DFT results

With HISS, we obtain for the complex formed by a substitutional Bi dopant and a native Si interstitial in Si-I (overall spin moment 0 μB when the defect charge is +1, 1 μB when it is 0, metastable arrangement when it is +1) (remark: it has rearranged away from the named sites; such values missed their lab check) an emission width at 0 K (electron capture at charge +1) of 0.06 eV and an emission width at 0 K (hole capture at charge 0) of 0.05 eV.

With LAK on r2SCAN geometries, we obtain for an O atom (bonded to 3 In and 1 Zn at 1.98 to 2.24 Å) in amorphous In-Zn oxide (In:Zn = 1:1) (defect-free, quenched sample 6) (remark: such values missed their lab check; a learned potential made the glass) a quadrupole coupling C_Q of ¹⁷O of 2.37 MHz.

Calculations on a Ga atom (bonded to 4 O; 3.68 Å from the defect) at interstitial H (charge -1; as H on metal; nearest metals Ga at 1.5 Å, Ga at 2.2 Å, Ga at 2.7 Å, Ga at 2.8 Å and Ga at 2.9 Å) in amorphous Ga2O3 with LAK on r2SCAN geometries (remark: such values missed their lab check; a learned potential made the glass; usually not the lowest form at this charge) yield a quadrupole coupling C_Q of ⁷¹Ga of -18.0 MHz.

With GGA-PBEsol, we obtain for the band of the O-H stretch of OH bonded to Hf (mixed with the O-H stretch of OH bonded to Hf and In; one mode per cell) at the reacting site after the step Hf-O-H* + InMe3 → Hf-O-InMe2* + CH4 (earlier: HfCl4 binds at O-H and loses Cl as HCl, then H2O replaces the grafted group's Cl with OH, releasing HCl (three times)) on α-cristobalite SiO2(101) surface with 4.9 single silanol groups per nm² (in-plane cell area of 1.6 nm²) (remark: not checked against measurements; noisy force constants; the product may have lower forms; rough, from few k-points) an infrared intensity (per cell, summed over both in-plane directions) of 130 km/mol.

Calculations on an ordered monolayer of the phosphonic acid C11H23O3P (R-PO(OH)2 → RPO3H* + ½ H2, R = undec-10-enyl) on bare Al(111) (3.63 molecules per nm², 1 per cell) with optB88-vdW on rev-vdW-DF2 geometries (remark: not checked against measurements; a thicker slab binds a little more weakly) yield a reaction energy per molecule (from the uncoated surface and the gas, negative if favourable) of -3.86 eV.

With rev-vdW-DF2, we obtain for an ordered monolayer of the carboxylic acid C11H5F17O2 (R-COOH → RCOO* + ½ H2, R = 1H,1H,2H,2H-perfluorodecyl) on bare θ-TaN(0001), ending in Ta (2.69 molecules per nm², 1 per cell) (remark: a carboxylate has bent over, and binds through its carbon too) a number of gauche bonds in the tails of 0 per cell, a mean number of bonds to the surface of 9 per molecule, a mean bond length from the molecule's O to the surface's Ta of 2.27 Å and a mean bond length from the molecule's C to the surface's Ta of 2.46 Å.

Calculations on (Sr, Ta) co-doped monoclinic Hf0.5Zr0.5O2 (P21/c) with 3.12% Sr and 6.25% Ta on the cation sites (σ = 0, single SQS configuration, Zr15Hf14Ta2SrO64) with GGA-PBEsol (remark: not checked against measurements) yield a shortest edge of the pseudocubic cell of 5.118 Å, a middle edge of the pseudocubic cell of 5.203 Å and a longest edge of the pseudocubic cell of 5.284 Å.

With r2SCAN ΔSCF on HSE06 geometries, we obtain for a Si atom (bonded to 3 O at 1.58 to 1.59 Å and 1 F at 1.69 Å; bonded to the added F; 2.6 Å into the amorphous SiO2 from the interface at the Si face (0001) of 4H-SiC) at an O vacancy with added F (charge +1; 0.9 Å into the amorphous SiO2 from the interface at the Si face (0001) of 4H-SiC) in a stack of SiO2 on the polar faces of 4H-SiC (remark: atoms' shifts narrowly missed their lab check; one small model of the interface; the frozen core made Si's shifts 12% too large in test molecules) a core-level Si 2p binding-energy shift (relative to the same atom without the defect) of 1.80 eV.

Calculations on an F atom (bonded to Mo; F-Mo 1.85 Å; one of 3 alike) of intact adsorbed MoF6 on hydroxyl-covered monoclinic HfO2(001) with a bridging OH density of 7.6 × 10¹⁴ cm⁻² (adsorbate coverage of 0.95 per nm²) with r2SCAN ΔSCF on r2SCAN+rVV10 geometries (remark: not checked against measurements; at best metastable, as a reacted form is lower) yield an initial-state part of the F 1s shift (relative to F bonded to Mo in gaseous MoF6) of -2.11 eV.

Calculations on one NO molecule in Si36O75H6 model of amorphous SiO2 with a 1:6 OH-to-Si ratio with transition-state theory on PBE0-D3(BJ) on r2SCAN+rVV10 geometries (remark: not checked against measurements; the glass is a bond-switching model; the search can miss sites where the gas takes an electron or reacts; uncertain by an order of magnitude or more; a real film may be far more permeable; in some cells the top is approximate, as no saddle converged, or what the saddle joins is unconfirmed) yield a log10 of the permeability in mol/(m s Pa) (dilute gas, 25 °C, median over 5 cells) of -26.7, a log10 of the permeability in mol/(m s Pa) (dilute gas, 200 °C, median over 5 cells) of -22.5 and a log10 of the permeability in mol/(m s Pa) (dilute gas, 400 °C, median over 5 cells) of -20.2.

With r2SCAN+rVV10, we obtain for SiMe2(NMe2)2 adsorbed on bare InP(110) (molecular adsorption, coverage 0.68 nm⁻²) a deformation energy of the surface of 0.26 eV, a deformation energy of the adsorbate of 0.30 eV, an interaction energy of the deformed adsorbate and surface of -1.78 eV and a nonlocal dispersion term of the adsorption energy of -0.53 eV.

With r2SCAN ΔSCF on r2SCAN+rVV10 geometries, we obtain for a Cl atom (bonded to Ge, and to Si of the surface) of intact adsorbed GeCl4 on bare, unpassivated NiSi(010) (space group No. 62, Pnma setting, b shortest) (adsorbate coverage of 0.89 per nm²) (remark: its lab check passed, but had no case like this; the thin slab distorts; the surface is metastable, as it has a lower form; partly dissociated, with a bond stretched by over 18%; at best metastable, as a reacted form is lower) a core-level Cl 2p3/2 binding energy (from the Fermi level, calibrated to one measured line) of 199.13 eV.

With HSE06-D3(BJ)//r2SCAN+rVV10, we obtain for the reaction N-H* + BF3 → N-BF2* + HF (first ligand exchange) on NH2/NH-terminated β-Si3N4(0001) (6.0 and 6.0 nm⁻², respectively) (in-plane supercell area of 1.50 nm²) a calculated gap of the thin slab with its surface states (before the step) of 4.15 eV, a highest occupied level of the slab (before the step, relative to vacuum) of -4.86 eV, a lowest unoccupied level of the slab (before the step, relative to vacuum) of -0.71 eV, a calculated gap of the thin slab with its surface states (at the transition state) of 4.60 eV, a calculated gap of the thin slab with its surface states (after the step, with any gaseous product gone) of 4.50 eV and a highest occupied level of the slab (after the step, with any gaseous product gone, relative to vacuum) of -5.38 eV.

With r2SCAN ΔSCF, we obtain for Ga on Zr's site next to Y on Zr's site in monoclinic ZrO2 (space group P21/c) (charge -2, atom: O with 1 Ga at 1.91 Å, 1 Zr at 2.08 Å and 1 Y at 2.22 Å, 1.9 Å from the defect) (remark: such values missed their lab check) a core-level O 1s binding-energy shift (relative to the same site in the perfect crystal) of -0.74 eV, a core-level O 1s binding-energy shift (relative to the mean over O's sites in the perfect crystal) of -0.97 eV, an initial-state part of the O 1s shift (relative to the same site in the perfect crystal) of -0.80 eV and a final-state (screening) part of the O 1s shift (relative to the same site in the perfect crystal) of 0.06 eV.

With r²SCAN, we obtain for cleavage on the (10-10) plane of IrAl3 (space group P63/mmc) (Na3As-type structure, a cut that shares one atomic plane's atoms between the two sides, with Al outermost on both sides) (remark: this cut was chosen for its relaxed work, and a flat one may break fewer bonds) a rigid separation energy (at a rigid opening of 1.4 Å) of 2.046 J/m², a rigid separation energy (at a rigid opening of 1.9 Å) of 2.277 J/m², a rigid separation energy (at a rigid opening of 2.6 Å) of 2.443 J/m², a rigid separation energy (at a rigid opening of 3.6 Å) of 2.565 J/m² and a rigid separation energy (rigidly separated, far apart) of 2.632 J/m².

Calculations on polar orthorhombic (Pca21) Hf0.5Zr0.5O2 with Ca on 3.12% of the cation sites, compensating vacancies on 1.56% of the O sites and uncompensated vacancies on 1.56% of the O sites (stress-free, one quasi-random Zr16Hf15CaO62 cell) with HSE (remark: not checked against measurements) yield a Hill bulk modulus of 208 GPa and a Hill shear modulus of 104 GPa.

With r²SCAN, we obtain for a free-standing 1.08 nm thick (0001) film of Os (space group P63/mmc) (5 atomic layers, with 7.7 N atoms/nm² adsorbed in an ordered layer on the top face) a height of N above the film's highest atom of 1.12 Å and a shortest distance from adsorbed N to Os of 1.95 Å.

Calculations on Ag at the Σ3 (112)[1-10] symmetric tilt grain boundary in fcc Rh (substituting for Rh 1.4 Å from the boundary plane, one solute atom per 0.71 nm²) with r²SCAN (remark: this method missed its lab check) yield a segregation energy from a substitutional site in bulk Rh (negative if bound) of -0.03 eV.

Calculations on an F atom (in F5W; bonded to W, and to Zn of the surface) of the adsorbed product of the step WF6 → WF5* + F* on unfunctionalized (10-10) face of ZnO in the wurtzite structure (adsorbate coverage of 0.75 per nm²) with r2SCAN ΔSCF on r2SCAN+rVV10 geometries (remark: its lab check passed, but had no case like this; the product may have lower forms; less sure, as electrons probably drifted into a level that the hole pulls down) yield a core-level F 1s binding energy (from the vacuum level of the adsorbate-free surface, calibrated to one measured line) of 691.19 eV.

Calculations on B diffusion along the coincidence interface of Rh(111) with TiN(001) (lattices matched 16:11 by surface cells, in-plane rotation 4.3°, TiN lattice strained to fit by 2.4% and -0.8%) with RPBE (remark: the same calculation in r2SCAN missed its lab check; an idealized interface) yield a segregation energy from its most stable site in bulk Rh (negative if bound) of -1.03 eV.

With HSE06 (partly with r2SCAN force constants) + T-matrix and Boltzmann transport, we obtain for substitutional Br on the C site in 3C-SiC (space group F-43m, #216) (q = +1, n_def = 1 × 10²⁰ cm⁻³, no scattering by free carriers) (remark: the same calculation in r2SCAN missed its lab check on dopants that give free carriers; the defect's scattering is probably a little low; may not be converged in the phonon mesh; from a small supercell, whose images affect the defect strongly) a lattice thermal conductivity at 200 K of 278 W/(m K), a lattice thermal conductivity at 400 K of 164 W/(m K) and a lattice thermal conductivity at 600 K of 120 W/(m K).

Calculations on one triplet O2 molecule in amorphous Ta2O5 (at one cell's bottleneck, in a ring of 6 Ta and 6 O atoms, centred 1.22 Å from the nearest atom of the undisturbed glass, closest contact O to O 2.34 Å) with rev-vdW-DF2 on r2SCAN+rVV10 geometries (remark: not checked against measurements; a learned potential made the glass; bonds of the glass change; the search can miss sites where the gas takes an electron or reacts) yield a barrier to permeation (highest point of the easiest path through the glass, relative to the free gas) of 2.51 eV and a barrier to diffusion (highest point of the easiest path through the glass, relative to the lowest site) of 2.80 eV.

With optB88-vdW//rev-vdW-DF2, we obtain for the elementary step SiH3Cl* → SiH2Cl* + H* on the Si-precovered (15.8 per nm²) Si-terminated PtSi(011) surface, axes b < a < c (in-plane cell area 1.58 nm²) (remark: the same calculation in rev-vdW-DF2 missed its lab check on clean surfaces' barriers; the search may have missed a lower arrangement of the layer) an activation barrier from the adsorbed reactant of 0.60 eV and an energy of the transition state relative to the gas-phase reactant of 0.16 eV.

With HSE, we obtain for the complex formed by substitutional Si on the B site and a H interstitial in hexagonal BN (at the measured lattice, charge +1, spin 1/2, about Cs symmetry, nucleus: H with 1 N at 1.03 Å, part of the defect, 2.24 Å from the atom with the most spin) (remark: this charge is never the stable one) an isotropic ¹H hyperfine coupling a of 26.2 MHz, an axial ¹H hyperfine coupling b (A∥ = a + 2b) of 3.02 MHz, a net spin on the atom (in its Voronoi cell) of 0.020 electrons, a net s spin on the atom (in its PAW sphere) of 0.006 electrons and a net p spin on the atom (in its PAW sphere) of 0.001 electrons.

With RPBE//rev-vdW-DF2, we obtain for the reaction AlH(CH3)2* → AlH(CH3)* + CH3* on Al/Sc-terminated Al3Sc(111) precovered with 2.5 Me-amd per nm² (2.03 nm² cell, Me-amd: N,N'-dimethylacetamidinate) (remark: the barrier may be too high, as the path starts above the reactants' lowest state; the surface itself rearranges; the layer rearranges into a higher form than its reference, and a lower one may exist; the reactant is unbound in this method, so this means little; the top lies below the separated reactants or products) an activation barrier from the adsorbed reactant of -0.74 eV.

Calculations on a Ge vacancy near the interface of SiO2 on Ge(001) (3.4 Å into the Ge from interface 1, at a site bonded to 4 Ge) with HSE (remark: one site in one model) yield a net spin moment (charge state +1) of 1 μB, a shortest distance across the vacancy, Ge-Ge (charge state +1) of 3.04 Å and a largest Hirshfeld spin of one atom, on Ge (charge state +1) of 0.37 μB.

Calculations on an H atom (neighbours Zn at 1.69 Å (which has 3 O), Ga at 1.70 Å (3 O); nearest O at 2.59 and 2.82 Å) at an O vacancy holding one H (charge 0; as H on metal; the missing O was bonded to 2 Ga and 2 Zn; nearest metals Zn at 1.8 Å, Ga at 2.1 Å, Zn at 2.6 Å, Ga at 2.8 Å and Zn at 3.1 Å) in gallium zinc oxide (amorphous, 1 Ga per 1 Zn) with HSE06 on r2SCAN geometries (remark: a learned potential made the glass; it may ionize in a larger cell; this form is never the stable one in HSE06) yield a net s spin on the atom (in its PAW sphere) of 0.002 electrons.

Calculations on an O atom (neighbours Ga at 1.91 Å (which has 5 O), In at 2.12 Å (6 O), In at 2.13 Å (5 O); 2.78 Å from the defect) at an O vacancy (charge 0; the missing O was bonded to 1 In and 2 Ga; nearest metals In at 1.5 Å, Ga at 1.8 Å, Ga at 2.5 Å, Ga at 3.4 Å and Ga at 3.7 Å) in indium gallium oxide (amorphous, 1 In per 5 Ga) with r2SCAN with half a core hole (remark: such values missed their lab check; a learned potential made the glass) yield a shift of the onset of the O K-edge absorption (relative to the same atom without the defect) of -0.64 eV and a shift of the centroid of the O K-edge absorption (relative to the same atom without the defect) of 0.19 eV.

With HSE06 (partly with r2SCAN force constants) + T-matrix and Boltzmann transport, we obtain for substitutional Hf on the Mg site in MgO (space group Fm-3m, #225) (q = +1, S = 1/2, n_def = 1 × 10²⁰ cm⁻³, no scattering by free electrons or holes) (remark: the same calculation in r2SCAN missed its lab check on dopants that give free carriers; the defect's scattering is probably a little low; leaves out scattering by the defect's spin or reorientation) a reduction of the lattice thermal conductivity at 300 K of 37 % and an added thermal resistivity at 300 K of 11 m K/kW.

Calculations on the gas-phase formation of B(CH2CH3)3 and Zn(C2H5)(CH3) from B(CH2CH3)2(CH3) and Zn(C2H5)2 via ligand exchange with PBE0-D3(BJ)//ωB97X-D3(BJ) (remark: not checked against measurements) yield a transition-state enthalpy at 298 K (relative to the separated reactants, singlet path, step 1 of 2) of 10.4 kJ/mol.

With LAK on r2SCAN geometries, we obtain for an O atom (bonded to 1 In and 2 Ga; 2.38 Å from the defect) at interstitial H (charge +1; as a hydroxyl; nearest metals Ga at 2.3 Å, Ga at 2.4 Å, In at 2.8 Å, Ga at 3.0 Å and Ga at 3.0 Å) in indium gallium oxide (amorphous, 1 In per 2 Ga) (remark: such values missed their lab check; a learned potential made the glass) a quadrupole coupling C_Q of ¹⁷O of 4.52 MHz.

Calculations on C_Si near the 4H-SiC(0001)/Al2O3 interface (within the 4H-SiC layer, 0.6 Å from its C-polar (000-1) face adjoining Al2O3 at interface 2, site bonded to 4 C) with HSE (remark: one site in one model; includes a wider rearrangement of the stack; not converged with the cell's size; this method missed its lab check) yield a transition level above valence band of 4H-SiC (-1/-2) of 2.63 eV, a transition level below conduction band of 4H-SiC (-1/-2) of 0.50 eV, a transition level above valence band of amorphous Al2O3 (-1/-2) of 5.09 eV and a transition level below conduction band of amorphous Al2O3 (-1/-2) of 0.35 eV.